DFT results

Formula & Symmetry & Functional & (ρλ)_max (worst transport axis) [×10⁻¹⁶ Ω m²] \\
\hline
CaNbRh2 & P4/mmm & r²SCAN & 15.6 \\